Within r2SCAN meta-GGA, an O atom (bonded to 1 In, 1 Ga and 2 Zn; 3.02 Å from the defect) at an O vacancy (charge 0; the missing O was bonded to 1 Ga and 3 Zn; nearest metals Zn at 1.7 Å, Ga at 1.8 Å, Zn at 2.2 Å, Zn at 3.3 Å and Zn at 3.5 Å) in a-InGaZnO₄ (low density, 5.53 g/cc) (remark: such values missed their lab check; a learned potential made the glass) is found to have an oxygen-17 quadrupolar coupling C_Q of -1.36 MHz and an asymmetry parameter η of the electric field gradient tensor of 0.59.
Within r2SCAN+rVV10, the reaction HfCp(NMe2)3 → Hf(C5H5)(NMe2)2* + NMe2* (dissociative adsorption) on unpassivated monoclinic HfO₂(1̄11) surface (surface supercell of 1.31 nm²) (remark: the saddle covers only a later part of the step; the saddle may be that of another motion) is found to have a change in the transition-state energy on including ZPE, versus separated reactants of 0.01 eV.
Within HISS, C on the O site in quartz (silica) (space group P3₂21, #154) (total spin moment of 1 μB in the -1 charge state and 0 μB in the -2 charge state) (remark: such values missed their lab check) is found to have a ΔE_rel at q = -1, initial geometry q = -2 of 1.89 eV and a ΔE_rel at q = -2, initial geometry q = -1 of 2.43 eV.
Within transition-state theory on HSE06-D3(BJ)//r2SCAN+rVV10 with a CCSD(T) cluster correction, the reaction Ge2H6(g) → Ge2H5* + H* (dissociative adsorption) at two bonded surface atoms (bare Si and bare Si) on H/Si(110) surface, H-covered everywhere but the reaction site (surface supercell of 1.25 nm²) (remark: r2SCAN+rVV10 missed its lab check on barriers) is found to have a decadic logarithm of the rate per available site in 1/s, from the gas phase over the barrier, at 1 Torr and 400 °C of 1.2, a decadic logarithm of the rate per available site in 1/s, from the gas phase over the barrier, at 1 Torr and 600 °C of 1.3, a decadic logarithm of the rate per available site in 1/s, from the gas phase over the barrier, at 1 Torr and 800 °C of 1.5, a decadic logarithm of the rate per available site in 1/s, from the gas phase over the barrier, at 1 Torr and 1000 °C of 1.6, a common logarithm of the rate constant in s⁻¹ for the adsorbed reactant to cross the barrier at 400 °C of 8.9 and a common logarithm of the rate constant in s⁻¹ for the adsorbed reactant to cross the barrier at 600 °C of 9.8.
Within DFT (PBEsol), a cubic copper(223) slab (space group Fm3̄m, #225) (stepped surface with (111) terraces, unreconstructed) (remark: not checked against measurements) is found to have a work function of 4.74 eV. Measurements on Cu (Fm-3m) find a work function of 4.5 eV (approximate).
An In atom (neighbours O at 2.14, 2.15, 2.17, 2.19 and 2.21 Å; nearest metal Ga at 3.31 Å; 4.74 Å from the defect) at an O vacancy (charge +1; the missing O was bonded to 3 In; nearest metals In at 1.9 Å, In at 2.1 Å, In at 2.3 Å, In at 3.4 Å and In at 3.4 Å) in amorphous In-Ga oxide (In:Ga = 2:1) was studied in HSE06 on r2SCAN geometries (remark: a learned potential made the glass; this form is never the stable one in HSE06), where its s-projected atomic spin population (PAW sphere) equals 0.005 electrons, its p-electron spin moment of the atom within its PAW sphere equals 0.003 electrons and its on-site d spin population (PAW sphere) equals 0.001 electrons.
Within r2SCAN+rVV10, t-phase Hf₀.₅Zr₀.₅O₂ (P42/nmc) with 6.25% Gd (cation-site basis) and 1.56% compensating O vacancies (O-site basis) (on a (001) polar-phase template at +1% epitaxial strain, in its own energetically favored orientation, one Hf₁₅Zr₁₅Gd₂O₆₃ quasirandom configuration) (remark: the tetragonal cell is distorted, and is tetragonal only on average) is found to have an ECN of O of 3.2 and an average bond length lav of O of 2.144 Å.
The reaction HfCp(NMe2)3 → C11H22HfN3* + H* (by C-H scission; HfCp(NMe2)3 = (cyclopentadienyl)tris(dimethylamido)hafnium) at a full inhibitor layer of butanal (bound by butanal → C4H7O* + ½ H2; 3.8 per nm²) on bare Ru(0001) (1.57 nm² cell) was studied in optB88-vdW//r2SCAN+rVV10 (remark: not checked against measurements; an unconfirmed saddle), where its apparent activation energy relative to the separated reactants equals 0.21 eV, its activation energy from the adsorbed state equals 1.17 eV and its transition-state destabilization by the inhibitor (positive if raised), inhibited minus uninhibited surface at their respective best sites equals 2.38 eV.
Within harmonic transition-state theory on rev-vdW-DF2, MoOCl₄(ads) → MoCl₄(ads) + O(ads) on Mo(110) at a Si precoverage of 10.7 nm⁻² (A = 1.12 nm²) (remark: this method missed its lab check on clean surfaces' barriers; may be too fast, as any rise to the separated fragments isn't counted) is found to have a log10 of the reactive uptake coefficient per gas-surface collision at T = 300 °C of 0.0.
Within r2SCAN meta-GGA, a Ga atom (neighbours O at 1.81, 1.86 and 1.87 Å; nearest metal Ga at 2.88 Å; 1.53 Å from the defect) with the most spin in its sphere at an O vacancy (charge +1; the missing O was bonded to 2 Ga and 1 Zn; nearest metals Ga at 1.5 Å, Ga at 1.8 Å, Zn at 2.0 Å, In at 3.2 Å and Zn at 3.2 Å) in In-Ga-Zn oxide (amorphous, 1:1:2 metal atomic ratio) (remark: a learned potential made the glass; the structure isn't a minimum in HSE06; this form is never the stable one in HSE06) is found to have a s-projected atomic spin population (PAW sphere) of 0.062 electrons, a p-electron spin moment of the atom within its PAW sphere of 0.102 electrons and an on-site d spin population (PAW sphere) of 0.010 electrons.
the reaction CH3CH2CH2CH* → CH3CH2CH2C* + H* on Ru/Si-terminated CsCl-type RuSi(110) was studied in harmonic transition-state theory on r2SCAN+rVV10//rev-vdW-DF2 (remark: the same calculation in rev-vdW-DF2 missed its lab check on barriers), where its log10 of the rate constant of the forward reaction in s⁻¹ at 200 °C equals 11.5, its log10 of the rate constant of the forward reaction in s⁻¹ at 300 °C equals 11.8, its log10 of the rate constant of the forward reaction in s⁻¹ at 400 °C equals 12.0 and its base-10 logarithm of the per-site reverse rate constant in s⁻¹ at 300 °C and unit coverages equals 10.0.
Mn on the Al site in α-alumina (space group R3̄c, #167) (1 × 10^20 defects per cm^3, each with charge +1 and 3 unpaired electrons, no scattering by free carriers, mean over crystal directions) was studied in HSE06 (partly with r2SCAN force constants) + T-matrix and Boltzmann transport (remark: the same calculation in r2SCAN missed its lab check on dopants that give free carriers; the defect's scattering is probably a little low; leaves out scattering by the defect's spin or reorientation), where its lattice thermal conductivity at 300 K with defect scattering from force-constant changes only equals 35.9 W/(m·K).
Within ωB97M-V//ωB97X-D3(BJ), gaseous Mo(NtBu)(NH2)2 (name: diamido(tert-butylimido)molybdenum) (remark: not checked against measurements) is found to have a vertical detachment energy (VDE) of the anion of 0.80 eV.
the gas-phase ion-pair formation e⁻ + InCpMe2 → InCpMe⁺ + CH3⁻ + e⁻ was studied in r2SCAN-D4//ωB97X-D3(BJ) (remark: not checked against measurements), where its thermodynamic threshold (T = 0 K) equals 8.34 eV.
Within rev-vdW-DF2, CF3CHO adsorbed on Ir(111) (remark: this method missed its lab check on binding energies) is found to have a ΔG of adsorption at 200 °C and a pressure of 10 Pa, harmonic adsorbate model of 0.29 eV, a ΔG of adsorption at 300 °C and a pressure of 10 Pa, harmonic adsorbate model of 0.58 eV and a ΔG of adsorption at 400 °C and a pressure of 10 Pa, harmonic adsorbate model of 0.86 eV.